Simulation summary

| crystal | space group | case | experiment | method | remark | result |
|---|---|---|---|---|---|---|
| Hf₂SiGeO₈ | Fmm2 | - | - | DFT (PBEsol) | - | average distance between Ge and its 4 nearest neighbours 1.740 Å |
| Na₁₂O₄BrClI₂ | I4/mmm | - | - | MACE-MPA-0 (machine-learned potential) | - | bulk modulus 31 GPa |
| TiZrSi₄ | Amm2 | neutral missing Ti atom (v_Ti), supercell of 30 atoms | - | r2SCAN+SOC | - | DOS within ~0.4 eV of E_F 0.240 states/eV per atom |
| MoTiS₂Se₂ | P3m1 | I substitutional on Se (I_Se) (site 1 of 4), 1/12 substitution | - | PBE+D3(BJ) | doubtful | DOS within ~0.4 eV of E_F 0.312 states/eV per atom |
| Al₂Rh | Fm-3m | - | - | DFT (PBEsol) | - | DOS within ~0.4 eV of E_F 0.419 states/eV per atom |
| Ta₂O₅(110) surface | Cmmm | thickness t = 11.0 Å | bulk Ta2O5 (phase not stated): band gap = 3.85 eV (crystalline) | HSE06@PBE | - | calculated E_g 4.24 eV |
| SnHf₃O₈ | I-42m | - | - | DFT (PBE) | - | highest zone-center phonon frequency of the computed cell 686.7 1/cm |
| VTaN₂ | P-6m2 | - | - | SevenNet-0 (machine-learned potential) | - | softest optical mode frequency at q = 0 (negative if unstable) 45.37 1/cm |
| MgZn3O4 | Cm | F substituting for O (site 1 of 4), under -2.4% of biaxial strain in the (11-20) plane, 1 in 16 | - | DFT (PBEsol) | - | substitution energy 0.34 eV |
| TiS₂ | P-3m1 | - | a = 3.405, c = 5.691 Å (C6) | PBE+D3(BJ) | - | cell parameter a 3.359 Å; c-axis lattice parameter 5.513 Å |
| NiPdGe(100) surface | Pmn2₁ | thickness t = 5.8 Å | - | DFT (PBE) | - | calculated E_g 0.00 eV |
| AlScSi₂O₇ | C2 | - | - | DFT (r2SCAN) | - | conduction-band effective mass 2.29 mₑ |
| TiSTe | - | Cl substitutional on S (Cl_S) in a sheet, biaxial ε_∥ = +3%, doping level 1 in 12 | - | DFT (r2SCAN) | - | substitution energy -0.10 eV |
| La6YLuO12 | R-3 | - | - | revTPSS | doubtful: it includes the strain energy of another functional's geometry | E_mix (ref. La₃YO₆ and La₃LuO₆, both R-3) 5.587 meV atom⁻¹ |
| Al₃GaAs₄ | Amm2 | neutral Al-on-Ga antisite defect (Al_Ga), 64-atom supercell, elemental reference states | - | MACE-MPA-0 (machine-learned potential) | - | defect formation enthalpy ΔH_f -0.26 eV |
| Sn₂Ni₃Cu | Immm | - | - | MACE-MPA-0 (machine-learned potential) | - | modulus of rigidity (Hill average) 40.08 GPa; Hill Young's modulus E_H 108.0 GPa; isotropic Poisson ratio (VRH) 0.347; longitudinal sound velocity v_l (polycrystalline) 4.400 km s⁻¹; transverse acoustic velocity v_T in polycrystalline form 2.127 km s⁻¹; elastic-constant Debye temperature T_D 289.2 K |